Calculations on niobium ruthenium boride (Nb<sub>2</sub>RuB<sub>2</sub>) [No. 128] with r²SCAN yield a shear modulus μ of 161 GPa and a Young's modulus of elasticity of 406 GPa.

With r²SCAN, we obtain for CdSe<sub>2</sub>O<sub>5</sub> [No. 15] a shear modulus μ of 16 GPa and a Young's modulus of elasticity of 41 GPa.

With r²SCAN, we obtain for Ag<sub>2</sub>GeS<sub>3</sub> [No. 14] a shear modulus μ of 10 GPa and a Young's modulus of elasticity of 26 GPa.

With r2SCAN+rVV10, we obtain for anti-K2NiF4-type Bi<sub>2</sub>Ca<sub>4</sub>O a shear modulus μ of 35 GPa and a Young's modulus of elasticity of 85 GPa.

Calculations on LaCuSi [P63/mmc] with r2SCAN+rVV10 yield a shear modulus μ of 49 GPa and a Young's modulus of elasticity of 124 GPa.

Calculations on TlNbTeO6 [Ima2] with r²SCAN yield a shear modulus μ of 74 GPa and a Young's modulus of elasticity of 181 GPa.

Calculations on zirconium niobium oxide (ZrNb<sub>3</sub>O<sub>6</sub>) [No. 148] with r²SCAN yield a shear modulus μ of 65 GPa and a Young's modulus of elasticity of 171 GPa.

With r2SCAN+U, we obtain for magnesium vanadium oxide (Mg<sub>2</sub>VO<sub>3</sub>) [No. 12] a shear modulus μ of 124 GPa and a Young's modulus of elasticity of 300 GPa.

With r²SCAN, we obtain for intermetallic NbMoAl<sub>6</sub> [No. 123] a shear modulus μ of 110 GPa and a Young's modulus of elasticity of 262 GPa.

With r²SCAN, we obtain for yttrium aluminum sulfide (YAlS<sub>3</sub>) [No. 62] a shear modulus μ of 31 GPa and a Young's modulus of elasticity of 81 GPa.

With r²SCAN, we obtain for zirconium aluminum carbide (Zr<sub>5</sub>Al<sub>2</sub>C<sub>3</sub>) [No. 166] a shear modulus μ of 107 GPa and a Young's modulus of elasticity of 256 GPa.

Calculations on bismuth titanium niobium oxide (Bi<sub>3</sub>TiNbO<sub>9</sub>) [No. 4] with r2SCAN+rVV10 yield a shear modulus μ of 58 GPa and a Young's modulus of elasticity of 142 GPa.

Calculations on sodium titanium oxide (Na<sub>3</sub>Ti<sub>8</sub>O<sub>16</sub>) [No. 6] with r²SCAN yield a shear modulus μ of 79 GPa and a Young's modulus of elasticity of 201 GPa.

Calculations on lithium yttrium telluride (LiY<sub>3</sub>Te<sub>4</sub>) [No. 139] with r2SCAN+rVV10 yield a shear modulus μ of 32 GPa and a Young's modulus of elasticity of 82 GPa.

With r²SCAN, we obtain for Sc5NiPb3 [P63/mcm] a shear modulus μ of 44 GPa and a Young's modulus of elasticity of 110 GPa.

With r2SCAN+U, we obtain for sodium copper oxide (NaCuO) [No. 139] a shear modulus μ of 24 GPa and a Young's modulus of elasticity of 62 GPa.

Calculations on intermetallic La<sub>5</sub>Ni<sub>6</sub>In<sub>11</sub> [No. 65] with r²SCAN yield a shear modulus μ of 41 GPa and a Young's modulus of elasticity of 105 GPa.

Calculations on nickel boride (Ni<sub>3</sub>B) [No. 62] with r²SCAN yield a shear modulus μ of 90 GPa and a Young's modulus of elasticity of 240 GPa.

With r²SCAN, we obtain for barium aluminum titanium oxide (Ba<sub>3</sub>Al<sub>10</sub>TiO<sub>20</sub>) [No. 12] a shear modulus μ of 71 GPa and a Young's modulus of elasticity of 181 GPa.

Calculations on intermetallic Pt<sub>2</sub>Cu<sub>3</sub> [No. 166] with r²SCAN yield a shear modulus μ of 78 GPa and a Young's modulus of elasticity of 209 GPa.

With r²SCAN, we obtain for intermetallic Sc<sub>2</sub>Ni<sub>3</sub>Be [No. 166] a shear modulus μ of 63 GPa and a Young's modulus of elasticity of 163 GPa.

With r²SCAN, we obtain for AgZnGaSe3 [Cm] a shear modulus μ of 22 GPa and a Young's modulus of elasticity of 58 GPa.

Calculations on scandium indium sulfide (ScInS<sub>3</sub>) [No. 161] with r2SCAN+rVV10 yield a shear modulus μ of 33 GPa and a Young's modulus of elasticity of 88 GPa.

With r²SCAN, we obtain for yttrium boride (YB<sub>12</sub>) [No. 225] a shear modulus μ of 213 GPa and a Young's modulus of elasticity of 484 GPa.

With r²SCAN, we obtain for lead titanium tin oxide (PbTi<sub>2</sub>SnO<sub>6</sub>) [No. 38] a shear modulus μ of 44 GPa and a Young's modulus of elasticity of 111 GPa.

With r²SCAN, we obtain for RaTi2O5 [C2] a shear modulus μ of 70 GPa and a Young's modulus of elasticity of 177 GPa.

With r²SCAN, we obtain for Y2SeO6 [P212121] a shear modulus μ of 72 GPa and a Young's modulus of elasticity of 186 GPa.

With r2SCAN+rVV10, we obtain for Tm2C2Te [C2/m] a shear modulus μ of 47 GPa and a Young's modulus of elasticity of 120 GPa.

Calculations on manganese fluoride (MnF<sub>3</sub>) [No. 15] with r2SCAN+U yield a shear modulus μ of 23 GPa and a Young's modulus of elasticity of 54 GPa.

With r²SCAN, we obtain for zirconium nickel oxide (Zr<sub>3</sub>NiO) [No. 63] a shear modulus μ of 76 GPa and a Young's modulus of elasticity of 196 GPa.

With r2SCAN+rVV10, we obtain for gadolinium aluminum oxide (Gd<sub>3</sub>AlO) [No. 221] a shear modulus μ of 53 GPa and a Young's modulus of elasticity of 131 GPa.

With r²SCAN, we obtain for magnesium indium nitride (MgIn<sub>2</sub>N<sub>2</sub>) [No. 166] a shear modulus μ of 63 GPa and a Young's modulus of elasticity of 160 GPa.